DFT results

SbBN₂ [P3m1, No. 156] by DFT (LDA) (remark: doubtful: the average over energy may be far from the value at the Fermi level itself, and can even change the other way) => DOS within ~0.4 eV of E_F 0.026 states/eV per atom
Hf3Ge2 [P4/mbm], Zr substituting for Hf (4-fold site), 8.33% Zr by DFT-r2SCAN => DOS within ~0.4 eV of E_F 0.577 states/eV per atom
TiCu, (100) film, about 8 Å thick by vdW-DF-cx => DOS within ~0.2 eV of E_F 0.968 states/eV per atom
InAlN₂(100) slab [Pmn2₁, No. 31], 8.2 Å thick by DFT-PBEsol => ionization potential (IP) 5.44 eV
Hf₅CN₄ [I4/m, No. 87], neutral nitrogen interstitial (Nᵢ), pure-element reservoirs, 30-atom supercell by SevenNet-0 (machine-learned potential) => ΔE_f 2.04 eV
Na2Ti2Sb2O [I4/mmm] by DFT-PBEsol => cell parameter a 4.089 Å, c-axis lattice parameter 16.73 Å; vs experimental value: a = 4.144, c = 16.561 Å (anti-K2NiF4 type)
K₂NaLiAu₄S₄ [Imm2, No. 44] by DFT-PBE => ρ 5.159 g/cc, mean distance to the closest neighbouring atom 2.528 Å, cell parameter a 5.970 Å, c-axis lattice parameter 7.881 Å, mean nearest-neighbour (NN) distance of sodium for a coordination number of 4 3.146 Å, mean nearest-neighbour (NN) distance of lithium for a coordination number of 4 2.786 Å
CsRbCu₂O₄(010) slab [Amm2, No. 38], 10.2 Å thick by DFT-PBEsol => surface energy 0.19 J/m²